Formula	Space group	System	Method	Remark	Result
otherwise clean InN(10-10)	-	reaction CH3* → CH2* + H* (decomposition of an adsorbed fragment; the group's H moves to a surface N atom that is three or more bonds from its site, and its C atom bonds to a surface In atom that is two bonds from its site) at two bonded surface atoms (In-CH3 and N-H), 1.61 nm² cell	HSE06-D3(BJ)//r2SCAN+rVV10	not checked against measurements	reaction energy (ΔE$_{rxn}$) 0.23 eV; reaction energy to the product at the most stable site found -0.66 eV
TiSi2	Fddd	randomly placed S atoms on Si sites, 11.9 per 100 lattice sites, or 18% of the Si sites, atoms at rest, averaged over directions	r2SCAN + Kubo-Greenwood on PBEsol geometries	-	ρ$_{0}$ 93.3 micro-ohm cm; ρ$_{res}$/c (c = defect concentration) 7.8 μΩ cm per % of sites
intermediate of the gas-phase abstraction RhCl3 + GeH3 → RhCl2 + GeH3Cl	-	doublet, with both the old and the new bonds	ωB97X-D3(BJ)	-	Rh-Cl bond length (bond that breaks during the reaction) 2.30 angstrom; Mayer bond index of the Rh-Cl bond that the reaction cleaves 0.58; Ge-Cl internuclear distance for the bond formed in going from reactants to products 2.23 angstrom; MBO of the Ge–Cl bond that forms in the reaction 0.78
a-SiO$_{2}$ surface with an areal OH density of 4.1 × 10¹⁴ cm⁻²	-	reaction O-H* + O-B(OiPr)2* → (O)2B(OiPr)* + iPrOH (later ligand exchange; following O-H* + B(OiPr)3 → O-B(OiPr)2* + iPrOH; the grafted B is bonded to one O of the surface), 1.45 nm² supercell	HSE06-D3(BJ)//r2SCAN+rVV10 with a CCSD(T) cluster correction	r2SCAN+rVV10 missed its lab check on barriers; one patch of a glass that a learned potential made	activation energy 1.07 eV; E$_{a}$,rev (from adsorbed products) 0.47 eV; effective activation barrier E$_{eff}$ (maximum height of any state above any preceding state, desorption included) 1.07 eV
bare β-Ga2O3(010)	-	ordered monolayer of the sulfonic acid C12H26O3S (R-SO3H → RSO3* + H*, R = dodecyl, H* on a surface anion), 1.46 molecules per nm², 1 per cell	BEEF-vdW on rev-vdW-DF2 geometries	not checked against measurements; the uncoated surface has a lower, rebuilt form	ΔE$_{rxn}$ per molecule (vs uncoated surface + gas, negative if favourable) -3.73 eV
low-density a-InGaZnO$_{4}$ (ρ = 5.24 g/cm³)	-	Zn atom (neighbours O at 1.94, 1.98, 2.00 and 2.09 Å; nearest metal Zn at 3.26 Å; 4.59 Å from the defect) at an O vacancy holding one H (charge 0; as H on metal; the missing O was bonded to 2 Ga and 1 Zn; nearest metals Ga at 2.1 Å, Ga at 2.5 Å, Zn at 2.7 Å, Ga at 3.4 Å and In at 3.4 Å)	r2SCAN	not checked against measurements; a learned potential made the glass; the isotropic part lacks core polarization; this form is never the stable one in HSE06	⁶⁷Zn isotropic hyperfine parameter A$_{iso}$ 17.0 MHz; principal value of A(⁶⁷Zn) with the smallest magnitude 16.0 MHz; intermediate-magnitude ⁶⁷Zn A-tensor principal component 16.1 MHz; largest-magnitude principal value of the ⁶⁷Zn hyperfine tensor 18.8 MHz
4H-SiC	-	substitutional arsenic impurity at the silicon site complexed with a silicon vacancy defect (As$_{Si}$–Vac$_{Si}$), Si_k–Si_k site pair, M(q = -1) = 2 μ_B, M(q = -2) = 1 μ_B	HSE06	the spin is unsure; such values missed their lab check	ΔE$_{rel}$ at q = -1, initial geometry q = -2 0.34 eV; dimensionless Huang–Rhys coupling constant S for the defect relaxing in charge state -1 from its charge -2 geometry 4.7; effective mode energy in charge state -1, one-dimensional -1/-2 configuration coordinate 64 meV; ΔE$_{rel}$ at q = -2, initial geometry q = -1 0.34 eV; dimensionless Huang–Rhys coupling constant S for the defect relaxing in charge state -2 from its charge -1 geometry 4.5; effective mode energy in charge state -2, one-dimensional -1/-2 configuration coordinate 67 meV
cyclo[CH(SiI$_{3}$)CHCHCHCH] on Si-terminated ZrSi$_{2}$(021) (c < a < b)	-	-	detailed balance with unit sticking on optB88-vdW//rev-vdW-DF2	the same calculation in rev-vdW-DF2 missed its lab check on binding energies	log10 of the desorption rate constant in s⁻¹ at 200 °C 1.6; log10 of the desorption rate constant in s⁻¹ at 300 °C 4.8; log10 of the desorption rate constant in s⁻¹ at 400 °C 6.9
tetragonal P42/nmc Hf$_{0.5}$Zr$_{0.5}$O$_{2}$ co-doped with Ta on 12.5% of cation sites and N on 6.25% of anion sites	-	cell and ions relaxed to zero stress, single Hf$_{14}$Zr$_{14}$Ta$_{4}$O$_{60}$N$_{4}$ SQS cell	r2SCAN+rVV10	-	CN_eff(O) 3.2; average bond distance of O to its bonded neighbors 2.129 angstrom; CN_eff(N) 3.0; average bond distance of N to its bonded neighbors 2.056 angstrom
MgZnSe$_{2}$	P$\bar{4}$m2, No. 115	substitutional zirconium impurity at the zinc site (Zr$_{Zn}$), alloy with ordered site occupancies	r2SCAN+rVV10 with HSE06 band edges	such peaks were too low in GaN	emission maximum assuming radiative hole capture by a center of charge +1 1.21 eV
surface-hydroxylated m-HfO$_{2}$($\bar{1}$11) (2.3 OH_t and 2.3 OH_br per nm²)	-	C atom (in C11H19O2; bonded to 4 C; one of 2 alike) of reacted 2,2,6,6-tetramethyl-3,5-heptanedione (enol) (split into C11H19O2 (on Hf) and H (on O)), adsorbed at an areal density of 0.57/nm²	r2SCAN ΔSCF on r2SCAN+rVV10 geometries	not checked against measurements; other products may be lower	core-level C 1s binding-energy shift (relative to C bonded to 4 C in gaseous Hthd, a mean over 2 such atoms) -0.31 eV; initial-state part of the C 1s shift (relative to C bonded to 4 C in gaseous Hthd, a mean over 2 such atoms) 0.63 eV; final-state (screening) part of the C 1s shift (relative to C bonded to 4 C in gaseous Hthd, a mean over 2 such atoms) -0.94 eV
Ir(111)-(2×2) with 0.25 ML of O in fcc sites	-	surface Ir atom (bonded to 9 Ir, and to O and C of the adsorbate; 1.3 Å below the adsorbate-free surface's top heavy atom) beside reacted Cr(CO)6 (split into C4CrO4 (on Ir), CO2 (with O from the slab, with no bond to the surface) and CO (on Ir)), adsorbed at an areal density of 0.98/nm²	PBEsol ΔSCF on r2SCAN+rVV10 geometries	its lab check passed, but had no case like this; other products may be lower	Ir 4f7/2 core-level binding energy (CLBE, Fermi-level reference, aligned to one measured peak) 60.50 eV; binding energy offset of the iridium 4f7/2 photoemission peak from the substrate's own peak -0.30 eV
zincblende GaP	-	substitutional nitrogen impurity at the phosphorus site complexed with a hydrogen interstitial defect (N$_{P}$–H$_{i}$), charge 0, spin 1/2, about C3v symmetry, nucleus: P with 4 Ga at 2.33 to 2.36 Å, 2.33 Å from the atom with the most spin, mean of 3 alike	PBEsol on HSE06 geometries	the isotropic part lacks core polarization; in a test radical the isotropic part was over 25% off the all-electron value	³¹P isotropic hyperfine interaction a$_{iso}$ 43.9 MHz; axial hyperfine parameter b of phosphorus-31 (with A∥ = a + 2b) 12.2 MHz
zincblende GaAs	F$\bar{4}$3m, No. 216	substitutional tin impurity at the gallium site complexed with a gallium vacancy defect (Sn$_{Ga}$–Vac$_{Ga}$), total magnetic moment 1 μB for q = -1 and 0 μB for q = -2	HSE06	such values missed their lab check	effective mode energy in charge state -1, one-dimensional -1/-2 configuration coordinate 11 meV; ΔE$_{rel}$ at q = -2, initial geometry q = -1 0.22 eV; dimensionless Huang–Rhys coupling constant S for the defect relaxing in charge state -2 from its charge -1 geometry 16; effective mode energy in charge state -2, one-dimensional -1/-2 configuration coordinate 14 meV; 0 K emission peak width (FWHM) for capture of a CBM electron by the -1 charge state 0.15 eV
layered hexagonal (held flat) AlN with Mg on 8.33% of the cation sites and Ti on 8.33% of the cation sites	-	clamped to the wurtzite phase's (0001) plane at +3% biaxial strain, one quasi-random Al40Mg4Ti4N48 cell	PBEsol	not checked against measurements	cell length a 3.250 angstrom; cell length c 4.269 angstrom
regular bond between Si and O near the interface of monoclinic HfO$_{2}$(001) on non-crystalline SiO$_{2}$	-	0.6 Å into the amorphous SiO2 from interface 2, total charge 0, reaction: Si-O + H2 → Si-H + H-O	r2SCAN	one path at one site in one model; the bonds that change differ from those named; not checked against measurements	forward activation energy 3.03 eV; energy of the transition state relative to the final state 0.88 eV; reaction energy, ΔE 2.15 eV
thermal ALD of RuAl on Al-terminated RuAl(100) from Ru(acac)2(CO)2, then Al(C2H5)3	-	doses: 10 Pa for 2 s then 100 Pa for 10 s, with 5 s purges, acac: acetylacetonate	a mean-field microkinetic model on RPBE//rev-vdW-DF2 (worse than guessing on published processes)	this model missed its lab check; the precursor already loosens a ligand as it lands; the model has no sink for the precursor's carbon, so any that stays limits growth; no growth of RuAl, with solid C favoured; that may be false, as this functional puts deposition too far uphill	net Al GPC at 100 °C 0.00 atoms/nm²; net Ru GPC at 100 °C 0.00 atoms/nm²
gas-phase formation of W(OH)₂Cl₄ and HCl from W(OH)Cl₅ and H₂O by protonolysis	-	-	transition-state theory with Eckart tunneling on PBE0-D3(BJ)//ωB97X-D3(BJ)	the same calculation in ωB97M-V missed its lab check on rates	log10 rate constant (cm3 molecule-1 s-1, 100 °C, high-P limit) -23.5; log10 rate constant (cm3 molecule-1 s-1, 200 °C, high-P limit) -21.5; log10 rate constant (cm3 molecule-1 s-1, 300 °C, high-P limit) -20.2; log10 rate constant (cm3 molecule-1 s-1, 400 °C, high-P limit) -19.2
Ge(110) surface with each topmost Ge atom bonded to one H atom	-	etch step (*Ge)(*GeH)GeF2 + H2O(g) → (*Ge)GeF2(OH) + *GeH2 (H2O breaking the Ge-Ge chain bond; once the site has reacted with 1 HF), 1.36 nm² surface cell	HSE06-D3(BJ)//r2SCAN+rVV10	not checked against measurements	reactant adsorption energy (negative if bound) -0.27 eV; energy change on forming the product from the separated reactants 0.46 eV
PtSSe/GaS van der Waals bilayer in AbbA CaB stacking, upper PtSSe layer with Se facing GaS, S facing vacuum and Pt in between	-	stacking sequence read from the bottom up, capital letters denote anions, lattice-matched by strain	HSE06 on r2SCAN+rVV10 geometries	not checked against measurements	highest valence-band energy minus the top-side vacuum energy, at 0.03 of the way from the Γ point to the K point -6.916 eV; layer 1 contribution to the VBM (layers counted from the bottom) 0.00 %; layer 2 contribution to the VBM (layers counted from the bottom) 100 %; conduction band minimum at 0.77 of the way along Γ–K relative to the top vacuum level -4.648 eV; wavefunction weight on layer 1 from the bottom at the conduction band edge E$_{c}$ 1 %; wavefunction weight on layer 2 from the bottom at the conduction band edge E$_{c}$ 99 %
outward N diffusion at Mo(100)	-	θ_N = 5.0 nm⁻² (4 atoms/cell), least-bound atom, IS: lowest minimum at depth 2.15–4.3 Å, FS: lowest subsurface minimum at depth ≤ 2.15 Å, rest of the adlayer still adsorbed	rev-vdW-DF2 + harmonic transition-state theory	not checked against measurements	log₁₀[k(200 °C)/s⁻¹] -8.7; log₁₀[k(300 °C)/s⁻¹] -4.9; log₁₀[k(400 °C)/s⁻¹] -2.3
amorphous In-Ga oxide (In:Ga = 3:1)	-	defect-free	LAK ΔSCF on r2SCAN geometries	such values missed their lab check; a learned potential made the glass	shift in the mean O 1s − Ga 2p binding-energy difference vs. crystalline β-Ga$_{2}$O$_{3}$, averaged over 8 quenched samples -0.40 eV; change in the mean binding-energy difference O 1s minus Ga 2p relative to crystalline β-Ga$_{2}$O$_{3}$, lowest of 8 quenched samples -0.47 eV; Δ(mean ΔBE O 1s − Ga 2p) vs crystalline β-Ga$_{2}$O$_{3}$, highest among 8 quenched samples -0.30 eV; 1-standard-deviation spread of the change in the mean oxygen 1s minus gallium 2p binding energy difference over 8 quenched samples 0.06 eV; shift in mean E$_{B}$(O 1s) − E$_{B}$(In 3d) with respect to crystalline In$_{2}$O$_{3}$, mean over 8 quenched samples -0.02 eV; change in mean BE difference (O 1s minus In 3d) relative to crystalline In$_{2}$O$_{3}$, lower extreme of 8 quenched samples -0.09 eV
wurtzite GaN	P63mc	B on Ga's site next to Mn on Ga's site, charge 0, C1 symmetry, local vibrational mode: the 3rd highest of 9	r2SCAN	may lie within the host's longitudinal optical band	angle of the mode eigenvector to the crystallographic c axis at the defect's boron atom 24 degrees
bimolecular gas-phase exchange SiH$_{3}$OCH$_{3}$ + BH$_{3}$ → SiH$_{4}$ + BH$_{2}$OCH$_{3}$	-	-	ωB97M-V//ωB97X-D3(BJ)	-	Eckart tunnelling factor κ at 100 °C for the highest TS 1; Eckart tunnelling factor κ at 200 °C for the highest TS 1; Eckart tunnelling factor κ at 300 °C for the highest TS 1; Eckart tunnelling factor κ at 400 °C for the highest TS 1